First-principles data

1. InGaZnO4 (space group P2/m), Mg_Zn-Va_Zn, Ga and Zn ordered in rows, charge -2, atom: O with 2 Ga at 1.83 Å and 1 Mg at 2.08 Å, 2.1 Å from the defect: r2SCAN ΔSCF (remark: such values missed their lab check) O 1s core-level shift relative to the same site in the perfect crystal -1.34 eV, O 1s binding energy minus its site-averaged value in the defect-free lattice -1.07 eV, initial-state contribution to the O 1s core-level shift relative to the same site in the perfect crystal -1.59 eV, screening contribution to the O 1s binding-energy shift with respect to the corresponding site in the pristine crystal 0.25 eV